formula & system & theory & remark & result \\
\hline
pair of neutral Sb and Ba atoms in vacuum & lowest electronic state found, head-on collision, by centre-of-mass energy & scalar-relativistic ωB97M-V & not checked against measurements & apsis of the collision at 1000 eV 0.747 Å; apsis of the collision at 3000 eV 0.536 Å \\
pair of neutral B and K atoms in vacuum & lowest electronic state found, head-on collision, by centre-of-mass energy & scalar-relativistic LDA & not checked against measurements & apsis of the collision at 1000 eV 0.2984 Å; apsis of the collision at 3000 eV 0.1715 Å \\
pair of neutral Cs and Bi atoms in vacuum & lowest electronic state found, head-on collision, by centre-of-mass energy & scalar-relativistic MP2 & not checked against measurements & apsis of the collision at 300 eV 1.074 Å; apsis of the collision at 1000 eV 0.800 Å; apsis of the collision at 3000 eV 0.584 Å \\
an isolated pair of neutral V and Hf atoms & lowest electronic state found, head-on collision, by centre-of-mass energy & scalar-relativistic PBE0 & not checked against measurements; lacks spin-orbit coupling, which matters here & apsis of the collision at 1 eV 1.700 Å; apsis of the collision at 3 eV 1.616 Å; apsis of the collision at 10 eV 1.465 Å; apsis of the collision at 30 eV 1.277 Å; apsis of the collision at 100 eV 1.043 Å \\